Simulation summary

We ran r2SCAN+rVV10 on a free-standing (001) film of 8 cation layers cut from polar orthorhombic (Pca21) HfO2 (polar axis c, with 2 × (O replaced by 2 F) on each face per 26 Å² cell, faces named by its polarization as cut) (remark: not checked against measurements; the film left that phase as it relaxed, and what it became depends on the search) and found that its interlayer relaxation between cation layers 1 and 2 relative to the bulk (numbered from the positive polar surface) is 11.6 %, its interlayer relaxation between cation layers 2 and 3 relative to the bulk (numbered from the positive polar surface) is -8.5 %, its interlayer relaxation between cation layers 3 and 4 relative to the bulk (numbered from the positive polar surface) is 12.0 %, its interlayer relaxation between cation layers 4 and 5 relative to the bulk (numbered from the positive polar surface) is -8.8 %, its interlayer relaxation between cation layers 5 and 6 relative to the bulk (numbered from the positive polar surface) is 12.0 % and its interlayer relaxation between cation layers 6 and 7 relative to the bulk (numbered from the positive polar surface) is -8.4 %.

We ran r2SCAN+rVV10 on a free-standing Hf0.5Zr0.5O2 slab (parent phase: monoclinic P21/c, orientation: (010), cation layers: 6) (alternating Hf/Zr layers, NH substituted for O at 1 site(s) per 27 Å² cell on each side) (remark: not checked against measurements) and found that its interlayer relaxation between cation layers 1 and 2 relative to the bulk (numbered from the surface, averaged over both faces) is -8.5 %, its interlayer relaxation between cation layers 2 and 3 relative to the bulk (numbered from the surface, averaged over both faces) is 1.8 % and its interlayer relaxation between cation layers 3 and 4 relative to the bulk (numbered from the surface, averaged over both faces) is -0.7 %.

When a free-standing (111) film of 5 cation layers cut from cubic (fluorite, Fm-3m) CeO2 (with 3 H2O taken up on each face per 51 Å² cell) is calculated with r2SCAN+rVV10 (remark: not checked against measurements; sensitive to the arrangement of H), the relaxation of the metal-layer spacing d_1,2 compared with the bulk crystal (first layer on the side with the higher vacuum energy level) is -0.2 %, the relaxation of the metal-layer spacing d_2,3 compared with the bulk crystal (first layer on the side with the higher vacuum energy level) is 0.1 %, the relaxation of the metal-layer spacing d_3,4 compared with the bulk crystal (first layer on the side with the higher vacuum energy level) is 0.1 % and the relaxation of the metal-layer spacing d_4,5 compared with the bulk crystal (first layer on the side with the higher vacuum energy level) is -0.3 %.

When a free-standing (011) film of 16 cation layers cut from polar orthorhombic (Pca21) ZrO2 (polar axis c, bare, faces named by its polarization as cut) is calculated with r2SCAN+rVV10 (remark: this method missed its lab check; the film left that phase as it relaxed, and what it became depends on the search), the interlayer relaxation between cation layers 1 and 2 relative to the bulk (numbered from the positive polar surface) is -36.4 %, the interlayer relaxation between cation layers 2 and 3 relative to the bulk (numbered from the positive polar surface) is 38.8 %, the interlayer relaxation between cation layers 3 and 4 relative to the bulk (numbered from the positive polar surface) is -26.7 %, the interlayer relaxation between cation layers 4 and 5 relative to the bulk (numbered from the positive polar surface) is 30.1 %, the interlayer relaxation between cation layers 5 and 6 relative to the bulk (numbered from the positive polar surface) is -22.6 % and the interlayer relaxation between cation layers 6 and 7 relative to the bulk (numbered from the positive polar surface) is 26.5 %.

When a free-standing (01-12) film of 10 cation layers cut from α (corundum, R-3c) Al2O3 (indexed on a 4.8 × 4.8 × 13.0 Å cell, bare) is calculated with r2SCAN+rVV10 (remark: this method missed its lab check), the interlayer relaxation between cation layers 1 and 2 relative to the bulk (numbered from the surface, averaged over both faces) is -9.8 %, the interlayer relaxation between cation layers 2 and 3 relative to the bulk (numbered from the surface, averaged over both faces) is 2.8 %, the interlayer relaxation between cation layers 3 and 4 relative to the bulk (numbered from the surface, averaged over both faces) is -1.2 %, the interlayer relaxation between cation layers 4 and 5 relative to the bulk (numbered from the surface, averaged over both faces) is 0.0 % and the interlayer relaxation between cation layers 5 and 6 relative to the bulk (numbered from the surface, averaged over both faces) is -0.1 %.

When a free-standing β-Ga2O3 (001) slab (C2/m phase) with 6 cation layers (planes indexed in a 12.2 × 3.0 × 5.8 Å lattice, (2×1) surface mesh, loading of 1 NH3/37 Å² on each face) is calculated with r2SCAN+rVV10 (remark: not checked against measurements), the interlayer relaxation between cation layers 1 and 2 relative to the bulk (numbered from the surface, averaged over both faces) is 0.3 %, the interlayer relaxation between cation layers 2 and 3 relative to the bulk (numbered from the surface, averaged over both faces) is 0.0 % and the interlayer relaxation between cation layers 3 and 4 relative to the bulk (numbered from the surface, averaged over both faces) is -0.2 %.

When a free-standing rock-salt (Fm-3m) ZnO(100) slab with 12 cation layers (unpassivated) is calculated with r2SCAN+rVV10 (remark: this method missed its lab check), the interlayer relaxation between cation layers 1 and 2 relative to the bulk (numbered from the surface, averaged over both faces) is -1.8 %, the interlayer relaxation between cation layers 2 and 3 relative to the bulk (numbered from the surface, averaged over both faces) is 0.6 %, the interlayer relaxation between cation layers 3 and 4 relative to the bulk (numbered from the surface, averaged over both faces) is 0.0 %, the interlayer relaxation between cation layers 4 and 5 relative to the bulk (numbered from the surface, averaged over both faces) is 0.0 %, the interlayer relaxation between cation layers 5 and 6 relative to the bulk (numbered from the surface, averaged over both faces) is 0.0 % and the interlayer relaxation between cation layers 6 and 7 relative to the bulk (numbered from the surface, averaged over both faces) is 0.1 %.

We ran r2SCAN+rVV10 on a free-standing brookite TiO2(100) slab with 6 cation layers (Miller indices referred to a 9.2 × 5.4 × 5.1 Å cell, NH substituted for O, 1 per 28 Å² surface cell on each side) (remark: not checked against measurements) and found that its interlayer relaxation between cation layers 1 and 2 relative to the bulk (numbered from the surface, averaged over both faces) is -3.3 %, its interlayer relaxation between cation layers 2 and 3 relative to the bulk (numbered from the surface, averaged over both faces) is 0.0 % and its interlayer relaxation between cation layers 3 and 4 relative to the bulk (numbered from the surface, averaged over both faces) is -0.9 %.